r²SCAN gives rhombohedral CrVO<sub>3</sub> (space group R3c, rhombohedral) (remark: the magnetic order is undecided) a net magnetic moment of 0.20 μB per atom.
r²SCAN+U predicts that SrLaCuFeO5 (space group Pmm2) has a net magnetic moment of 0.00 μB per atom.
PBE0 predicts that cubic perovskite LiBaF<sub>3</sub> has a net magnetic moment of 0.00 μB per atom.
r²SCAN+U predicts that tetragonal LiV<sub>4</sub>O<sub>5</sub> (space group I4/m, tetragonal) has a net magnetic moment of 0.00 μB per atom.